Calculated properties

Ga8 S1 Se3 Te4 [P1, no. 1], lead-on-gallium substitution (Pb_Ga) (site 3 of 8), 1 in every 16 substituted / HSE06+D3(BJ) / theoretical highest occupied to lowest unoccupied eigenvalue gap 0.000 eV